Computed values

r²SCAN run on CaCu9Cd2 intermetallic (P4/mbm) finished: mean Bader charge (Ca) = 1.41 e, mean Bader charge (Cu) = -0.19 e, mean Bader charge (Cd) = 0.13 e
r²SCAN run on lanthanum magnesium silicide LaMg3Si2 (C2/m) finished: mean Bader charge (La) = 1.41 e, mean Bader charge (Mg) = 1.43 e, mean Bader charge (Si) = -2.85 e
r²SCAN run on BaAu4In2 intermetallic (I4/mmm) finished: mean Bader charge (Ba) = 1.34 e, mean Bader charge (Au) = -0.63 e, mean Bader charge (In) = 0.59 e
r²SCAN+U run on pyrophanite (manganese titanate) finished: mean Bader charge (Mn) = 1.57 e, mean Bader charge (Ti) = 2.35 e, mean Bader charge (O) = -1.31 e
r²SCAN+U run on copper molybdenum oxide Cu3Mo4O12 (R-3) finished: mean Bader charge (Cu) = 1.15 e, mean Bader charge (Mo) = 2.55 e, mean Bader charge (O) = -1.14 e
r²SCAN+rVV10 run on thallium yttrium neptunium selenide Tl2YNpSe4 (P2/m) finished: mean Bader charge (Tl) = 0.57 e, mean Bader charge (Y) = 1.95 e, mean Bader charge (Np) = 1.77 e, mean Bader charge (Se) = -1.21 e
r²SCAN+rVV10 run on sodium plutonium telluride Na2PuTe3 (C2/m) finished: mean Bader charge (Na) = 0.85 e, mean Bader charge (Pu) = 1.64 e, mean Bader charge (Te) = -1.11 e
r²SCAN run on Ag6InBi intermetallic (Pmm2) finished: mean Bader charge (Ag) = -0.09 e, mean Bader charge (In) = 0.39 e, mean Bader charge (Bi) = 0.14 e
r²SCAN run on Na2BaSr2Sn2 intermetallic (R-3m) finished: mean Bader charge (Na) = 0.74 e, mean Bader charge (Ba) = 1.16 e, mean Bader charge (Sr) = 1.24 e, mean Bader charge (Sn) = -2.56 e
r²SCAN+rVV10 run on potassium silver chloride KAg3Cl4 (I-42m) finished: mean Bader charge (K) = 0.85 e, mean Bader charge (Ag) = 0.57 e, mean Bader charge (Cl) = -0.64 e
r²SCAN+U run on Fr4NpF10 (I4/m) finished: mean Bader charge (Fr) = 0.94 e, mean Bader charge (Np) = 3.20 e, mean Bader charge (F) = -0.70 e
r²SCAN+rVV10 run on Ba6BiSb2I3 (C2/m) finished: mean Bader charge (Ba) = 1.34 e, mean Bader charge (Bi) = -1.80 e, mean Bader charge (Sb) = -1.86 e, mean Bader charge (I) = -0.85 e
r²SCAN run on Na3Ag2SbO6 (C2/m) finished: mean Bader charge (Na) = 0.87 e, mean Bader charge (Ag) = 0.90 e, mean Bader charge (Sb) = 2.96 e, mean Bader charge (O) = -1.23 e
r²SCAN+rVV10 run on ordered K0.5Na1.5Al2Se3 (C2/m) finished: mean Bader charge (K) = 0.82 e, mean Bader charge (Na) = 0.86 e, mean Bader charge (Se) = -1.57 e
r²SCAN+rVV10 run on C15H20N4 (C2/m) finished: mean Bader charge (C) = 0.07 e, mean Bader charge (H) = 0.03 e, mean Bader charge (N) = -0.40 e
r²SCAN run on Li2CdSn (Fm-3m) finished: mean Bader charge (Li) = 0.85 e, mean Bader charge (Cd) = -0.45 e, mean Bader charge (Sn) = -1.25 e
r²SCAN+rVV10 run on potassium copper niobium selenide KCu2NbSe4 (Ama2) finished: mean Bader charge (K) = 0.86 e, mean Bader charge (Cu) = 0.34 e, mean Bader charge (Nb) = 1.58 e, mean Bader charge (Se) = -0.78 e
r²SCAN+rVV10 run on La2AsTe (R-3m) finished: mean Bader charge (La) = 1.59 e, mean Bader charge (As) = -1.81 e, mean Bader charge (Te) = -1.36 e
r²SCAN+rVV10 run on RbTiTe2 (C2/c) finished: mean Bader charge (Rb) = 0.82 e, mean Bader charge (Ti) = 1.37 e, mean Bader charge (Te) = -1.09 e
r²SCAN run on WPd12Zn3 intermetallic (P4/mmm) finished: mean Bader charge (W) = 1.20 e, mean Bader charge (Pd) = -0.24 e, mean Bader charge (Zn) = 0.55 e
r²SCAN+rVV10 run on radium ruthenium chloride RaRuCl6 (C2/c) finished: mean Bader charge (Ra) = 1.66 e, mean Bader charge (Ru) = 1.41 e, mean Bader charge (Cl) = -0.51 e
r²SCAN run on Sc5Cu2Ga5 intermetallic (C2/m) finished: mean Bader charge (Sc) = 1.47 e, mean Bader charge (Cu) = -0.81 e, mean Bader charge (Ga) = -1.14 e
r²SCAN run on LiHgPdF6 (P42nm) finished: mean Bader charge (Li) = 0.93 e, mean Bader charge (Hg) = 1.37 e, mean Bader charge (Pd) = 1.62 e, mean Bader charge (F) = -0.65 e
r²SCAN+rVV10 run on Rb6OTe2 (P-3m1) finished: mean Bader charge (Rb) = 0.75 e, mean Bader charge (O) = -1.50 e, mean Bader charge (Te) = -1.49 e